According to PBEsol, Ru1 Ti3 W2 in No. 123 has a second-order elastic constant C33 of 303.5 GPa, a second-order elastic constant C44 of 78.08 GPa, a ħω_p (directional average) of 6.553 eV, an in-plane Drude plasma frequency of 7.183 eV, a c-axis Drude plasma frequency of 5.062 eV and a ρ × λ (directional average) of 5.993 10⁻¹⁶ Ω m².
At the PBEsol level, Ga2 La1 Y1 Zn2 in No. 164 shows a second-order elastic constant C33 of 97.95 GPa, a second-order elastic constant C44 of 58.92 GPa, a ħω_p (directional average) of 3.463 eV, an in-plane Drude plasma frequency of 3.962 eV, a c-axis Drude plasma frequency of 2.142 eV and a ρ × λ (directional average) of 19.10 10⁻¹⁶ Ω m².